DFT results

MnCu₂TeO₆ (space group No. 146), ε_biax = -0.75% in the (0001) plane; PBEsol; density of states within about 0.2 eV of the Fermi energy: 0.629 states/eV per atom; spin polarization near the Fermi level: 31.83 %; maximum site-projected spin moment: 2.802 μ_B; total energy per atom referenced to zero strain: 2.173 meV per atom; average of the two in-plane principal stresses (tension taken as positive): -1.293 GPa
V5Te4 (space group I4/m); r2SCAN (remark: doubtful: the cells may be in different spin or electronic states, so their differences needn't come from the stated change); density of states within about 0.2 eV of the Fermi energy: 0.476 states/eV per atom; spin polarization near the Fermi level: -33.16 %; maximum site-projected spin moment: 0.303 μ_B
AcAgSO₆ (space group No. 149); rMS-RPBEl; density of states within about 0.2 eV of the Fermi energy: 0.871 states/eV per atom
B₃AsSb₂ (space group No. 8); HSE06; density of states within about 0.2 eV of the Fermi energy: 0.105 states/eV per atom
TaMnNi₂ (space group No. 123); PBEsol+SOC; density of states within about 0.2 eV of the Fermi energy: 0.563 states/eV per atom; maximum site-projected spin moment: 1.828 μ_B; maximum absolute local orbital moment: 0.023 μ_B
Ir7Pb (space group Fm-3m); SG4 (remark: doubtful); density of states within about 0.2 eV of the Fermi energy: 0.771 states/eV per atom
BaPt₃Cu₂ (space group No. 191); r2SCAN; density of states within about 0.2 eV of the Fermi energy: 0.455 states/eV per atom; shear modulus (VRH average): 61.73 GPa; VRH Young's modulus: 161.4 GPa; stiffness matrix element C11: 220.2 GPa; stiffness matrix element C12: 96.69 GPa; stiffness matrix element C13: 96.35 GPa
Ba2Pt (space group R-3m); vdW-DF3-opt1; density of states within about 0.2 eV of the Fermi energy: 0.510 states/eV per atom; average Fermi velocity: 4.170 10⁵ m/s
HfAu₂ (space group No. 139); WC; density of states within about 0.2 eV of the Fermi energy: 0.497 states/eV per atom; average Fermi velocity: 2.991 10⁵ m/s
Ti₅TaSb₂ (space group No. 115), uniaxial [001] strain of +2%; LDA (remark: doubtful: the average over energy may be far from the value at the Fermi level itself, and can even change the other way); density of states within about 0.2 eV of the Fermi energy: 1.609 states/eV per atom
Fe₂Co (space group No. 139); AM05; density of states within about 0.2 eV of the Fermi energy: 0.566 states/eV per atom; average Fermi velocity: 4.365 10⁵ m/s; spin polarization near the Fermi level: -45.33 %; maximum site-projected spin moment: 2.574 μ_B
CrFeCo4Al2 (space group R-3m); HSE06; density of states within about 0.2 eV of the Fermi energy: 0.425 states/eV per atom; spin polarization near the Fermi level: -33.46 %; maximum site-projected spin moment: 3.176 μ_B
V5Se4 (space group I4/m), at 4 GPa; PBEsol; density of states within about 0.2 eV of the Fermi energy: 0.670 states/eV per atom
HoTlSe₂ (space group No. 166); r2SCAN+SOC; density of states within about 0.2 eV of the Fermi energy: 0.625 states/eV per atom; maximum site-projected spin moment: 3.741 μ_B; maximum absolute local orbital moment: 1.001 μ_B
FeCo₂Ni₂ (space group No. 160), ε_biax = -0.75% in the (0001) plane; HSE06; density of states within about 0.2 eV of the Fermi energy: 0.301 states/eV per atom; spin polarization near the Fermi level: -30.04 %; maximum site-projected spin moment: 3.158 μ_B
In2Se (space group Fmm2); vdW-DF3-opt1; density of states within about 0.2 eV of the Fermi energy: 0.255 states/eV per atom; average Fermi velocity: 6.655 10⁵ m/s